Computed values

Task: estimate the hybrid DFT (HSE06) result for Ag incorporated on the Si sublattice in zinc-blende SiGe (ordered alloy, defect charge +1, spin state S = 1, approximate point group Cs).
Answer: net unpaired spin on all silver atoms combined 0.28 electrons, net unpaired spin on all germanium atoms combined 1.23 electrons and net unpaired spin on all silicon atoms combined 0.49 electrons

Q: What does PBEsol on HSE06 geometries give for Ag incorporated on the Hf sublattice in HfZrO4 in Pc (polar orthorhombic phase, Hf/Zr in alternating (001) planes, q = +1, S = 1, approx. C1 symmetry) (remark: a lower, rearranged state exists)?
A: The net unpaired spin on all silver atoms combined is 0.12 electrons, the net unpaired spin on all hafnium atoms combined is -0.01 electrons, the net unpaired spin on all oxygen atoms combined is 1.92 electrons and the net unpaired spin on all zirconium atoms combined is -0.03 electrons.